GGA-PBEsol run on In7Sn5 (space group Pmm2), Cd substituting for Sn (next to 6 In and 6 Sn), 1 in 15 finished: substitution energy = 0.09 eV